Computed values

We ran GGA-PBEsol on S substituting for Se in Nb5Se4 [I4/m] (1 in 12) and found that its density of states within about 0.4 eV of the Fermi level is 0.547 states/eV per atom.

We ran r²SCAN on CrMn2Co [Fm-3m] (remark: doubtful) and found that its density of states within about 0.4 eV of the Fermi level is 0.310 states/eV per atom, its spin polarisation near the Fermi level is 85.61 % and its largest spin moment on one atom is 3.417 μB.

We ran r²SCAN on a neutral Mg-on-Ag antisite defect (MgAg) in MgAgF₄ [#14] (simulation box of 24 atoms) and found that its density of states within about 0.4 eV of the Fermi level is 0.310 states/eV per atom.

We ran MS1 on Ti₅Ta₃C₄ [#8] and found that its density of states within about 0.4 eV of the Fermi level is 0.588 states/eV per atom.

When a neutral Al-on-Sb antisite defect (AlSb) (8-fold site) in Nb₂AlSb₃ [#115] (simulation box of 24 atoms) is calculated with r2SCAN+SOC, the density of states within about 0.4 eV of the Fermi level is 0.329 states/eV per atom.

When a Ti substitutional on Sc (TiSc) in ScPtAu [#107] (11.1% Ti doping) is calculated with r²SCAN, the density of states within about 0.4 eV of the Fermi level is 0.433 states/eV per atom.

When an Y substitutional on Ti (YTi) in C15 TiCo₂ (on 1 of 8 sublattice sites) is calculated with HSE, the density of states within about 0.4 eV of the Fermi level is 0.872 states/eV per atom.

We ran r2SCAN+rVV10 on SrFe₂In₃ [#63] (remark: not the ground state) and found that its density of states within about 0.4 eV of the Fermi level is 0.613 states/eV per atom, its spin polarisation near the Fermi level is -42.20 % and its largest spin moment on one atom is 2.817 μB.

When Nb₂VCN₂ [#6] is calculated with SOGGA11, the density of states within about 0.4 eV of the Fermi level is 0.504 states/eV per atom.

We ran HSE on a La substitutional on Ba (LaBa) in BaMg₂Si₂ [#139] (on 1 of 5 sublattice sites) and found that its density of states within about 0.4 eV of the Fermi level is 0.254 states/eV per atom.

When a neutral Ni self-interstitial (Niᵢ) in NiSn₂ [#225] (simulation box of 24 atoms) is calculated with r²SCAN, the density of states within about 0.4 eV of the Fermi level is 0.401 states/eV per atom.

We ran HSE on Be₁₂Pd [#139] and found that its density of states within about 0.4 eV of the Fermi level is 0.123 states/eV per atom.

When a neutral N interstitial defect (Nᵢ) in MgRhIn₂ [#63] (simulation box of 24 atoms) is calculated with r²SCAN, the density of states within about 0.4 eV of the Fermi level is 0.351 states/eV per atom.

When a Cd substitutional on Ag (CdAg) (13-fold site) in Ag₂Cu₃ [#129] (on 1 of 16 sublattice sites) is calculated with GGA-PBEsol, the density of states within about 0.4 eV of the Fermi level is 0.293 states/eV per atom.

We ran GGA-PBEsol on SrAgAl₆ [#123] and found that its density of states within about 0.4 eV of the Fermi level is 0.267 states/eV per atom.

When the neutral Mn vacancy (VMn) in MnCo₂Ga₄ [#123] (simulation box of 28 atoms) is calculated with GGA-PBEsol (remark: doubtful: it relaxed to a cell whose proportions differ from the given one's by over 8%), the density of states within about 0.4 eV of the Fermi level is 0.590 states/eV per atom, the spin polarisation near the Fermi level is -3.34 %, the net spin moment of the cell is 2.841 μB and the largest spin moment on one atom is 2.251 μB.

When a neutral B self-interstitial (Bᵢ) in ZrCrB [#129] (simulation box of 24 atoms) is calculated with optB88-vdW, the density of states within about 0.4 eV of the Fermi level is 0.529 states/eV per atom.

When BaZn2 [Imma] is calculated with GGA-PBEsol, the density of states within about 0.4 eV of the Fermi level is 0.672 states/eV per atom.

When Ca₂Pt₃InGa₄ [#21] is calculated with GGA-PBEsol, the density of states within about 0.4 eV of the Fermi level is 0.446 states/eV per atom.

We ran HSE on the neutral Se vacancy (VSe) (site 1 of 2) in NbWS₃Se [#156] (simulation box of 48 atoms) (remark: doubtful: the cells may differ in a second way, such as a distortion that only some of them made, so their differences needn't come from the stated change) and found that its density of states within about 0.4 eV of the Fermi level is 0.315 states/eV per atom.

When a neutral Pd-on-In antisite defect (PdIn) in Zr₃Pd₂In [#123] (simulation box of 24 atoms) is calculated with GGA-PBEsol, the density of states within about 0.4 eV of the Fermi level is 1.002 states/eV per atom.

We ran PBEsol+SOC on ScNi₄Au [#216] and found that its density of states within about 0.4 eV of the Fermi level is 1.160 states/eV per atom.

We ran optB88-vdW on a S substitutional on Te (STe) in WC-type zirconium monotelluride (on 1 of 18 sublattice sites) and found that its density of states within about 0.4 eV of the Fermi level is 0.299 states/eV per atom.

We ran r2SCAN+SOC on a Ti substitutional on Hf (TiHf) (next to 9 Au and 1 Pd) in Hf₂PdAu₃ [#99] (on 1 of 8 sublattice sites) and found that its density of states within about 0.4 eV of the Fermi level is 0.318 states/eV per atom.